| Compound | Symmetry | System | Functional | Remark | Result |
|---|---|---|---|---|---|
| BiSn₂Sr₂ | Cmmm | - | HISS | - | density of states within about 0.2 eV of the Fermi level 0.242 states/eV per atom |
| Ni₂NbTe₂Se | P2₁/m | 2D sheet, 1L nanosheet | HSE06+D3(BJ) | - | density of states within about 0.2 eV of the Fermi level 0.197 states/eV per atom |
| CoIr₂Ru | - | (100) surface slab, film thickness ca. 8 Å, Miller indices {110} referred to the underlying tetragonal lattice | DFT-LDA | - | density of states within about 0.2 eV of the Fermi level 1.652 states/eV per atom; spin polarisation near the Fermi level -3.53 %; largest spin moment on one atom 1.212 μB |
| Ni₂Co₂Ru₃(010) | Cm | d_slab = 6.4 Å | r²SCAN | - | density of states within about 0.2 eV of the Fermi level 1.257 states/eV per atom; spin polarisation near the Fermi level -14.85 %; largest spin moment on one atom 2.030 μB |
| Pt₃PdGe₂(010) | Pmc2₁ | d_slab = 15.2 Å | r2SCAN+SOC | - | density of states within about 0.2 eV of the Fermi level 0.284 states/eV per atom |
| Sn₃PdLa₃Ge₂(101̄0) | P6̄2m | d_slab = 13.2 Å | BEEF-vdW | doubtful: the cells may differ in a second way, such as a distortion that only some of them made, so their differences needn't come from the stated change | density of states within about 0.2 eV of the Fermi level 0.500 states/eV per atom |
| Zn₆Y₂Ge₃(101̄0) | P6̄2m | d_slab = 19.4 Å | r²SCAN | - | density of states within about 0.2 eV of the Fermi level 0.276 states/eV per atom |
| MoWLa₂C₃(010) | Cm | d_slab = 5.1 Å | rev-vdW-DF2 | - | density of states within about 0.2 eV of the Fermi level 0.479 states/eV per atom |